{"compound": "sapphire (Al2O3)", "system": "Bi incorporated on the Al sublattice, M_tot = 0 μ_B at q = +2, M_tot = 1 μ_B at q = +1", "method": "DD-r²SCAN", "remark": "such values missed their lab check", "vertical emission energy if radiative (electron capture at charge +2) [eV]": 4.87, "vertical photoionization energy (electron release from charge +1) [eV]": 8.09, "vertical emission energy if radiative (hole capture at charge +1) [eV]": 2.06, "vertical photoionization energy (hole release from charge +2) [eV]": 5.28}
{"compound": "amorphous In-Ga oxide (In:Ga = 2:1)", "system": "O atom (bonded to 3 In and 1 Ga; 2.64 Å from the defect) at interstitial H (charge -1; as H on metal; nearest metals In at 1.8 Å, In at 2.0 Å, Ga at 2.7 Å, In at 3.5 Å and In at 3.6 Å)", "method": "r2SCAN", "remark": "not checked against measurements; a learned potential made the glass; usually not the lowest form at this charge; includes a lasting rearrangement of the glass; without the cell's charged background, about 0.2 eV higher per unit of positive charge; with the core hole its sign may differ", "initial-state O 1s binding-energy shift (relative to its element's mean in the defect-free film) [eV]": -0.24, "initial-state O 1s binding-energy shift (relative to the same atom without the defect) [eV]": -0.20}